Calculated properties

## zeta-niobium pentoxide, N-for-O substitution, occupying 8f with 2 Nb neighbours at an average 1.94 Å
r2SCAN results
remark: this charge state isn't settled
N site-projected magnetic moment inside the PAW augmentation sphere, defect charge +2: 0.40 Bohr magnetons